{"formula": "AlBe3Ta2", "sg": "P63/mmc", "xc": "r2SCAN", "net magnetic moment μ [μB/atom]": 0.00}